| Crystal | System | Method | Remark | Reaction energy from separated reactants to separated products [eV] |
|---|---|---|---|---|
| SiO2 on strained Si0.75Ge0.25(110), lattice-matched in-plane to Si | Si dangling bond (backed by three Si, a centre of the Pb family) near the interface, 0.9 Å into the Si0.75Ge0.25 from interface 1, total charge 0, reaction: Si• + H2 → Si-H + H | LC-ωPBE | one path at one site in one model; the same calculation in HSE06 missed its lab check | 0.96 |